When the niobium tungsten sulfide NbW3S8 (No. 6) is calculated with TM, the density of states within about 0.4 eV of the Fermi level is 0.266 states/eV per atom.

We ran HSE06 on a (100) film of TaGa2Al (about 11 Å thick ({110} on the underlying tetragonal axes), with Cd for the outermost Al) and found that its density of states within about 0.2 eV of the Fermi level is 0.370 states/eV per atom.

When the yttrium scandium telluride YScTe4 (No. 15) is calculated with PET-MAD-S 1.6 (machine-learned potential), the formation energy is -1.29 eV per atom.

We ran MS-B86bl on the (11-20) surface of LaNiCuGa (R3m) (10.5 Å film) and found that its calculated band gap is 0.00 eV.